[r2SCAN+rVV10] (0001) surface of α-Al2O3, hydroxylated with 15.3 bridging OH per nm², reaction O-H* + (O)2GaEt* → (O)3Ga* + C2H6 (later ligand exchange; following O-H* + GaEt3 → O-GaEt2* + C2H6 and then O-H* + O-GaEt2* → (O)2GaEt* + C2H6; the grafted Ga is bonded to two O and one OH of the surface), periodic cell with a 1.37 nm² cross section: energy of the slab's highest occupied state with respect to vacuum after reaction and desorption of any gaseous byproduct = -5.84 eV, lowest unoccupied eigenvalue of the final-state slab (E_vac = 0, any gas-phase product removed) = -0.75 eV, outward dipole of the supercell after the reaction and removal of any gaseous by-product, minus that of the pre-reaction surface = -0.03 e Å
[r2SCAN+rVV10] β-Si3N4(0001) slab with 6.0 NH2 and 6.0 NH surface sites per nm², reaction N-InMe(NH2)* + NH3 → N-In(NH2)2* + CH4 (co-reactant's ligand exchange; following N-H* + InMe3 → N-InMe2* + CH4 and then N-InMe2* + NH3 → N-InMe(NH2)* + CH4; the grafted In is bonded to one N and two NH2 of the surface), periodic cell with a 1.50 nm² cross section: energy of the slab's highest occupied state with respect to vacuum after reaction and desorption of any gaseous byproduct = -4.48 eV, lowest unoccupied eigenvalue of the final-state slab (E_vac = 0, any gas-phase product removed) = -0.96 eV, outward dipole of the supercell after the reaction and removal of any gaseous by-product, minus that of the pre-reaction surface = -0.01 e Å
[r2SCAN+rVV10] geminal-silanol-terminated α-quartz SiO2(0001) (9.7 OH nm⁻²), etch step (*O)SiF3 + CH2F2(g) → *OCH2F + SiF4(g) (CH2F2 breaking the last Si-O back bond; once the site has reacted with 1 HF), periodic slab with a lateral area of 1.44 nm²: highest occupied level of the slab relative to the vacuum level before reaction = -8.18 eV, vacuum-referenced lowest unoccupied eigenvalue of the slab prior to the step = -1.93 eV, slab HOMO energy vs. vacuum after reaction, with any gas-phase product removed = -8.03 eV, lowest unoccupied eigenvalue of the reacted slab, referenced to the vacuum level, with no gas-phase products present = -1.74 eV
[r2SCAN+rVV10] Si0.5Ge0.5(100)-(2×1), with one Cl on each dimer atom, etch step (*Si)SiCl3 + *Ge-Cl → *Si-*Ge + SiCl4(g), where the two that stay were already bonded before the step (SiCl4 leaving, with a neighbour's Cl; once the site has reacted with 2 Cl2), at the Si that starts bonded to Cl at 2.05, Cl at 2.05, Cl at 2.06 and Si at 2.46 Å, whose 2.46 Å bond breaks, 1.22 nm² cell (remark: includes the strain of a crowded layer; its k-points omit Γ, so the gap may be too wide; may include the relief of strain in an etched pit; one random arrangement of the alloy): slab HOMO energy vs. vacuum after reaction, with any gas-phase product removed = -6.28 eV, lowest unoccupied eigenvalue of the reacted slab, referenced to the vacuum level, with no gas-phase products present = -4.99 eV
[r2SCAN+rVV10] Ge(100)-(2×1), with one F on each dimer atom, etch step (*Ge)GeF3 + H2O(g) → *GeH + GeF3(OH)(g) (H2O breaking the last Ge-Ge back bond; once the site has reacted with 2 F2), 1.28 nm² cell (remark: its k-points omit Γ, so the gap may be too wide; may include the relief of strain in an etched pit; other bonds change too): slab HOMO energy vs. vacuum after reaction, with any gas-phase product removed = -7.30 eV, lowest unoccupied eigenvalue of the reacted slab, referenced to the vacuum level, with no gas-phase products present = -5.84 eV
[r2SCAN+rVV10] otherwise H-terminated (111) face of diamond, reaction F* + H* → HF(g) (recombinative desorption) at two neighbouring top atoms (C-F and C-H), periodic cell with a 0.88 nm² cross section (remark: its k-points omit Γ, so the gap may be too wide): highest occupied level of the slab relative to the vacuum level before the reaction = -4.31 eV, lowest unoccupied eigenvalue of the slab prior to the step (E_vac = 0) = -0.90 eV
[r2SCAN+rVV10] otherwise H-passivated 4H-SiC (11-20) surface, reaction SiCl2(g) + CH3* → CH2(SiHCl2)* (insertion in a surface bond) at a surface Si atom, a neighbouring C is H-terminated, 1.07 nm² supercell (remark: its k-points omit Γ, so the gap may be too wide): highest occupied level of the slab relative to the vacuum level before the reaction = -5.49 eV, lowest unoccupied eigenvalue of the slab prior to the step (E_vac = 0) = -1.54 eV
[r2SCAN+rVV10] otherwise clean AlN(11-20) surface, reaction H2(g) + C2H5* → H* + C2H6(g) (exchange with a surface group; the molecule's H atom bonds to the surface group's C atom, and the rest of the molecule stays on the surface) at a surface Al atom, a neighbouring N is H-terminated, 1.07 nm² supercell (remark: its k-points omit Γ, so the gap may be too wide): highest occupied level of the slab relative to the vacuum level before the reaction = -5.60 eV, lowest unoccupied eigenvalue of the slab prior to the step (E_vac = 0) = -2.32 eV, energy of the slab's highest occupied state with respect to vacuum after reaction and desorption of any gaseous byproduct = -5.75 eV, lowest unoccupied eigenvalue of the final-state slab (E_vac = 0, any gas-phase product removed) = -2.32 eV
[r2SCAN+rVV10] hydroxylated MgO(111), with 13.1 bridging OH per nm², reaction O-H* + O-Mg(OH)* → (O)2Mg* + H2O (condensation; following O-H* + MgCp2 → O-Mg(C5H5)* + CpH and then O-Mg(C5H5)* + H2O → O-Mg(OH)* + CpH; the grafted Mg is bonded to one O and two OH of the surface), periodic cell with a 0.91 nm² cross section: highest occupied level of the slab relative to the vacuum level before the reaction = -5.06 eV, lowest unoccupied eigenvalue of the slab prior to the step (E_vac = 0) = -1.82 eV
[r2SCAN+rVV10] H/Si(110) at a coverage of one H on every top-layer Si atom, etch step (*Si)(*SiH)2Si(NH2) + HF(g) → (*Si)(*SiH)SiF(NH2) + *SiH2 (HF breaking the Si-Si chain bond), periodic slab with a lateral area of 1.25 nm² (remark: its k-points omit Γ, so the gap may be too wide): highest occupied level of the slab relative to the vacuum level before reaction = -5.25 eV, vacuum-referenced lowest unoccupied eigenvalue of the slab prior to the step = -3.18 eV